We ran hybrid DFT (HSE06) on Ba2CN2Cl2 (space group C2/m) and found that its Debye temperature from elastic constants is 217.5 K.
We ran DFT-PBEsol on Sr2PI (space group P-3m1) and found that its Debye temperature from elastic constants is 196.6 K.
We ran DFT-PBEsol on AgCoSSe (space group No. 8) and found that its Debye temperature from elastic constants is 249.2 K.
When ClN3Sr (space group No. 11) is calculated with B3LYP+SOC, the Debye temperature from elastic constants is 324.9 K.
We ran DFT-PBEsol on Al2C2Ca (space group No. 164) and found that its Debye temperature from elastic constants is 848.5 K.
We ran DFT (LDA) on BeNaP (space group No. 187) and found that its Debye temperature from elastic constants is 541.3 K.
When Al4NP2As (space group Pmm2) is calculated with GFN1-xTB (tight binding), the Debye temperature from elastic constants is 418.3 K.
When Ca2MgRh2 (space group Immm) is calculated with DFT-PBEsol, the Debye temperature from elastic constants is 297.9 K.
When AuPSr (space group No. 187) is calculated with DFT (r2SCAN), the Debye temperature from elastic constants is 265.9 K.
When B3RbS5 (space group No. 1) is calculated with DFT-PBEsol, the Debye temperature from elastic constants is 253.8 K.
When Br6KPb2Tl (space group No. 146) is calculated with DFT-PBEsol, the Debye temperature from elastic constants is 98.63 K.
When CdHg3O6Zn2 (space group No. 1) is calculated with DFT (r2SCAN), the Debye temperature from elastic constants is 165.6 K.
When AlCa2NO2 (space group No. 36) is calculated with DFT-PBEsol, the Debye temperature from elastic constants is 447.6 K.
We ran DFT-PBEsol on HfZrCuZn (space group P4mm) and found that its Debye temperature from elastic constants is 245.8 K.
When SrAg2InGe (space group Imm2) is calculated with DFT-PBEsol, the Debye temperature from elastic constants is 221.5 K.
When Ir2ZnZr (space group No. 123) is calculated with HSE12s, the Debye temperature from elastic constants is 328.9 K.
When Ti4MoWAl6 (space group C2/m) is calculated with DFT-PBEsol, the Debye temperature from elastic constants is 473.4 K.
We ran DFT-PBEsol on Hf2N2Se (space group No. 71) and found that its Debye temperature from elastic constants is 342.0 K.
When Lu2SSeH2 (space group P-3m1) is calculated with DFT-PBEsol, the Debye temperature from elastic constants is 403.8 K.
We ran hybrid DFT (HSE06) on NbAgIn2 (space group P4/mmm) and found that its Debye temperature from elastic constants is 304.9 K.
We ran DFT-PBEsol on Br6In2LaNa (space group No. 146) and found that its Debye temperature from elastic constants is 99.38 K.
When O6SiSnZn2 (space group No. 146) is calculated with DFT-PBEsol, the Debye temperature from elastic constants is 425.4 K.
We ran PET-OMAD-S (machine-learned potential) on Al3GaInN5 (space group No. 44) and found that its Debye temperature from elastic constants is 634.0 K.
We ran hybrid DFT (HSE06) on LuRhH6 (space group R-3m) and found that its Debye temperature from elastic constants is 418.9 K.